HSE06 run on 4H-SiC (P63mc), Cl on C's site next to N on C's site, 4H polytype, charge +1, spin 1/2, on the hexagonal site of C and the hexagonal site of C, about C1 symmetry, nucleus: C with 4 Si at 1.87 to 1.89 Å, 4.36 Å from the atom with the most spin finished: ¹³C Fermi contact term a = 20.9 MHz, dipolar ¹³C hyperfine coupling constant T (A∥ = a_iso + 2T) = 1.22 MHz, net spin within the atom's Voronoi cell = 0.013 electrons, site-projected net spin of s character (PAW sphere) = 0.003 electrons, PAW-sphere p spin population of the atom = 0.006 electrons
r2SCAN on HSE06 geometries run on diamond (C), pair made of a H interstitial defect and Be at a substitutional site, charge 0, spin 1/2, about Cs symmetry, nucleus: C with 4 C at 1.53 to 1.56 Å, 2.41 Å from the atom with the most spin (remark: probably depends on the cell's size; in a test radical the isotropic part was over 25% off the all-electron value) finished: ¹³C Fermi contact term a = 14.3 MHz, dipolar ¹³C hyperfine coupling constant T (A∥ = a_iso + 2T) = 4.61 MHz